Ga8CoMn (No. 221) by r2SCAN meta-GGA -> maximum local moment m_max 2.14 Bohr magnetons, magnetic polarization J 0.16 T, absolute value of the spin polarization at E_F 47 %, energetic preference for ferromagnetism over the lowest-lying alternative ordering 114.7 meV per magnetic atom
ZrMnN2 (No. 156) by r2SCAN meta-GGA -> E_f -1.29 eV/atom